Computed values

[LC-ωPBE-D3(BJ)/SMD//B3LYP-D4] aqueous cleavage of the Si-O bond of Si(OH)3-OAl(OH)3⁻ (a cluster model of a silicate of Al) by water, associative mechanism, in pure water, 3 extra water molecules treated explicitly (remark: this method missed its lab check; includes the metal's uptake of water; the metal may hold too few waters; forms with a further bridge, which can be much lower, were left out): free energy of the pre-reaction complex with respect to the isolated reactants at 25 °C = 2.5 kJ mol⁻¹, ΔG_TS1 vs. isolated reactants (Si–O bond making plus 2 H transfers, T = 25 °C) = 107.1 kJ mol⁻¹, Gibbs free energy of the intermediate (adduct) relative to the separated reactants at 25 °C = 61.4 kJ mol⁻¹, Gibbs free energy change ΔG on going from the separated reactants to the second TS (Si–O scission) at 25 °C = 64.7 kJ mol⁻¹, ΔG(separated reactants → product complex) at 25 °C = 21.3 kJ mol⁻¹
[HSE06 on r²SCAN geometries] amorphous InGaZnO4 of low density (5.24 g/cm³), In atom (bonded to 5 O; 3.88 Å from the defect) at an O vacancy holding one H (charge +1; as H on metal; the missing O was bonded to 1 In, 1 Ga and 1 Zn; nearest metals Zn at 1.9 Å, In at 2.2 Å, Zn at 2.7 Å, Ga at 2.9 Å and In at 3.2 Å) (remark: such values missed their lab check, which had only other elements; a learned potential made the glass): ¹¹⁵In NQCC (C_Q) = 372 MHz
[PBE0-D3(BJ) on r²SCAN+rVV10 geometries] borosilicate glass with four B to 15 Si (modelled as Si30B8O72), one H2 molecule, at one cell's lowest site, centred 3.07 Å from the nearest atom of the undisturbed glass, closest contact H to O 2.75 Å (remark: not checked against measurements; the glass is a bond-switching model): incorporation energy relative to the isolated gas species (negative if bound) = -0.14 eV
[HSE06] near-interface O vacancy in HfO₂/SiO₂/strained Si₀.₇₅Ge₀.₂₅(001) (in-plane lattice constant of Si), 1.2 Å into the amorphous SiO2 from interface 1, the upper (001) face of Si0.75Ge0.25 against SiO2, total charge +1, reaction: among the atoms of Si-H-Si, a step that breaks Si-H and forms O-H (remark: one path at one site in one model; a more direct path may be much lower; not checked against measurements): ETS − EIS = 2.80 eV
[r²SCAN+rVV10] SiBr₄ adsorption complex on clean Rh(111), coverage 1.01 per nm², reacted: split into SiBr (on Rh) and 3 × Br (on Rh), 3 Br-Si bonds opened (remark: this method missed its lab check; other products may be lower): reactive adsorption energy E_ads vs. gas-phase adsorbate (more negative = stronger binding) = -5.34 eV
[rev-vdW-DF2] Rh(CH3CH(CH2)CH3)(PF3)2 adsorbed on Al/Rh-terminated RhAl(110): closest Rh(ads)–Al(surf) contact = 2.50 Å, shortest Rh-Rh bond length at the adsorbate/surface interface = 2.80 Å, closest P(ads)–Rh(surf) contact = 2.91 Å, Rh–C bond distance in the adsorbate = 2.22 Å, longest C–C bond in the adsorbed species = 1.54 Å, C–H bond distance in the adsorbate = 1.15 Å
[scalar-relativistic r²SCAN] isolated Ar⁰–I⁰ atom pair, most stable electronic state found within the spin-unrestricted approach: difference between the numbers of majority- and minority-spin electrons at 0.7 Å = 3, difference between the numbers of majority- and minority-spin electrons at 0.8 Å = 3, difference between the numbers of majority- and minority-spin electrons at 0.9 Å = 1, difference between the numbers of majority- and minority-spin electrons at 1 Å = 1, difference between the numbers of majority- and minority-spin electrons at 1.1 Å = 1, difference between the numbers of majority- and minority-spin electrons at 1.2 Å = 1
[r²SCAN ΔSCF] alpha-quartz SiO2 in P3221, Zr on Si's site next to interstitial O, charge 0, atom: O with 1 O at 1.52 Å, 1 Si at 1.68 Å and 1 Zr at 2.17 Å, bonded to the defect's own O (remark: such values missed their lab check): O 1s core-electron binding energy shift (ΔCEBE) relative to the pristine lattice = 1.41 eV, O 1s initial-state CLS vs. defect-free bulk = 2.26 eV, final-state term of the O 1s CLS (referenced to the defect-free bulk) = -0.85 eV
[HSE06] SiO2 on the polar faces of Al0.25Ga0.75N, N atom (bonded to 1 H at 1.02 Å, 2 Al at 1.90 Å and 1 Ga at 1.95 Å; 0.9 Å into the Al0.25Ga0.75N from the interface at the N face (000-1) of Al0.25Ga0.75N) in a stack (remark: one small model of the interface): nitrogen partial atomic charge (IAO scheme, ground state) = -0.94 e
[HSE06] zincite (ZnO), N_{O}-Znᵢ complex, charge +2, spin 1/2, about C1 symmetry, nucleus: O with 4 Zn at 1.92 to 2.02 Å, 3.22 Å from the atom with the most spin: p-projected spin magnetization within the atom's PAW sphere = 0.037 electrons
[ωB97M-V without VV10//ωB97X-D3(BJ)] gaseous PbI2, name: lead diiodide: permanent dipole moment = 3.60 D
[PBE0-D3(BJ)//ωB97X-D3(BJ)] gas-phase dissociative electron attachment e⁻ + SiMe3F → SiMe3 + F⁻ (remark: not checked against measurements): minimum energy thermochemically required for the reaction at 0 K = 3.39 eV
[harmonic transition-state theory on RPBE//rev-vdW-DF2] dissociation of an adsorbed C6 chain into CCCCC* and C* on the Si-terminated TaSi₂(101̄2) surface, chain-C6: a chain of bare carbon atoms (remark: the surface itself rearranges): log10 of the forward rate constant in s⁻¹ at 200 °C = -7.1, log10 of the forward rate constant in s⁻¹ at 300 °C = -3.5, log10 of the forward rate constant in s⁻¹ at 400 °C = -1.0, log10 of the backward rate constant in site⁻¹ s⁻¹ at 300 °C and unit coverages = 3.7
[a mean-field microkinetic model on r²SCAN+rVV10//rev-vdW-DF2 (worse than guessing on published processes)] thermal ALD of PtSi on Si-terminated PtSi(011) (axes b < a < c) from Pt(CH3)3Cp, then Si2H6, doses: 10 Pa for 2 s then 100 Pa for 10 s, with 5 s purges (remark: this model missed its lab check; the model has no sink for the precursor's carbon, so any that stays limits growth; saturation is unsure, as dense layers rebuild the surface; no growth of PtSi, with solid C favoured; that may be false, as this functional puts deposition too far uphill; not yet steady): net Pt deposition per ALD cycle at 400 °C = 0.00 atoms/nm², net Si deposition per ALD cycle at 400 °C = 0.00 atoms/nm²
[non-spin-polarized r²SCAN+rVV10//rev-vdW-DF2] reaction SiClI₂* → SiI₂* + Cl* on CoSi(100) (remark: the same calculation in rev-vdW-DF2 missed its lab check; these minima needn't be the lowest): forward activation energy from the local minimum immediately preceding the transition state = 0.207 eV, transition-state energy relative to the local minimum just after it on the reaction path = 0.346 eV
[harmonic transition-state theory on r²SCAN+rVV10//rev-vdW-DF2] the reaction Al(C2H5)F* → AlF* + C2H5* on Al-terminated RuAl(100) (remark: the same calculation in rev-vdW-DF2 missed its lab check on barriers): log10 of the forward rate constant in s⁻¹ at 200 °C = 3.6, log10 of the forward rate constant in s⁻¹ at 300 °C = 5.2, log10 of the forward rate constant in s⁻¹ at 400 °C = 6.4, log10 of the backward rate constant in site⁻¹ s⁻¹ at 300 °C and unit coverages = 10.7